DFT results

* PtAu4Cu5(110) surface (No. 123), film thickness 7.9 Å: LDA (remark: doubtful: it includes the strain energy of another functional's geometry) surface energy σ 2.08 J m⁻²
* BaCa2Mg(110) surface (No. 123), film thickness 11.1 Å: WC (remark: doubtful: it includes the strain energy of another functional's geometry) surface energy σ 0.46 J m⁻²
* Ti2TaZn6(10-10) surface (No. 191), film thickness 12.6 Å: r2SCAN+SOC surface energy σ 1.79 J m⁻²
* CuGaOS(001) surface (No. 14), film thickness 14.7 Å: LDA (remark: doubtful: it includes the strain energy of another functional's geometry) surface energy σ 0.81 J m⁻²
* Ta2MoMn (P4/mmm), (110) surface, 8.8 Å film: GGA-PBEsol surface energy σ 2.96 J m⁻²
* Cu2InAlS2Se2 (C2), (100) surface, 11.0 Å film: r²SCAN surface energy σ 0.93 J m⁻²
* SrCaAg(110) surface (No. 107), film thickness 10.7 Å: PET-OMat-S (machine-learned potential) surface energy σ 0.37 J m⁻²
* Ba2GeO2Te2 (P21/m), (010) surface, 6.4 Å film: GGA-PBEsol surface energy σ 0.20 J m⁻²
* Ti5ZnSb2(101) surface (No. 140), film thickness 11.4 Å: SOGGA (remark: doubtful: it includes the strain energy of another functional's geometry) surface energy σ 1.85 J m⁻²
* Sc4PdAg3(110) surface (No. 123), film thickness 4.7 Å: GGA-PBEsol surface energy σ 1.26 J m⁻²
* SrLa7(100) surface (No. 71), film thickness 9.2 Å: HISS (remark: doubtful: it includes the strain energy of another functional's geometry) surface energy σ 0.74 J m⁻²
* MnFe2Ge(110) surface (No. 216), film thickness 6.0 Å: HSE (remark: doubtful: it includes the strain energy of another functional's geometry) surface energy σ 1.07 J m⁻²
* V5Mo(010) surface (No. 12), film thickness 8.5 Å: optB88-vdW (remark: doubtful: it includes the strain energy of another functional's geometry) surface energy σ 2.61 J m⁻²
* In2Cu2Sn(001) surface (No. 15), film thickness 5.7 Å: PET-MAD-S 1.6 (machine-learned potential) surface energy σ 0.64 J m⁻²
* Cu4ZnAl (C2/m), (010) surface, 3.5 Å film: LDA (remark: doubtful: it includes the strain energy of another functional's geometry) surface energy σ 2.16 J m⁻²
* YC(010) surface (No. 12), film thickness 8.7 Å: HSE (remark: doubtful: it includes the strain energy of another functional's geometry) surface energy σ 1.47 J m⁻²
* V2W(10-10) surface (No. 164), film thickness 3.7 Å: r²SCAN surface energy σ 2.98 J m⁻²
* Ba2SeH2(10-11) surface (No. 164), film thickness 17.3 Å: LDA (remark: doubtful: it includes the strain energy of another functional's geometry) surface energy σ 0.74 J m⁻²
* Na2AgAsS4(100) surface (No. 82), film thickness 3.5 Å: SevenNet-l3i5 (machine-learned potential) surface energy σ 0.16 J m⁻²
* RhGeTe (Pbca), (100) surface, 9.5 Å film: GGA-PBEsol surface energy σ 1.23 J m⁻²
* U2Ir2Sn(100) surface (No. 127), film thickness 7.6 Å: GGA-PBEsol surface energy σ 1.94 J m⁻²
* MgCuAs(10-10) surface (No. 186), film thickness 17.7 Å: PET-OMat-S (machine-learned potential) surface energy σ 0.97 J m⁻²
* Zr2PdAl2(100) surface (No. 127), film thickness 19.4 Å: LDA (remark: doubtful: it includes the strain energy of another functional's geometry) surface energy σ 2.09 J m⁻²
* ZrTi6Sb6(10-11) surface (No. 191), film thickness 4.3 Å: r²SCAN surface energy σ 1.02 J m⁻²
* LaZnSi(11-20) surface (No. 194), film thickness 6.3 Å: r2SCAN+rVV10 surface energy σ 1.51 J m⁻²
* MgCd3SSe3(010) surface (No. 8), film thickness 4.2 Å: HSEsol (remark: doubtful: it includes the strain energy of another functional's geometry) surface energy σ 0.33 J m⁻²
* Hf2CoSn(010) surface (No. 11), film thickness 5.4 Å: SevenNet-0 (machine-learned potential) surface energy σ 1.58 J m⁻²
* GaAl2N3 (I-4m2), (100) surface, 7.8 Å film: GGA-PBEsol surface energy σ 2.27 J m⁻²
* Zr2Pd2AlSb(110) surface (No. 122), film thickness 11.0 Å: LDA (remark: doubtful: it includes the strain energy of another functional's geometry) surface energy σ 1.95 J m⁻²
* U2N2Te(101) surface (No. 139), film thickness 7.3 Å: SevenNet-l3i5 (machine-learned potential) surface energy σ 0.97 J m⁻²
* BaPdAg2In4(10-10) surface (No. 166), film thickness 5.4 Å: optPBE-vdW (remark: doubtful: it includes the strain energy of another functional's geometry) surface energy σ 0.64 J m⁻²
* ScNiSn (F-43m), (110) surface, 8.6 Å film: r²SCAN surface energy σ 1.38 J m⁻²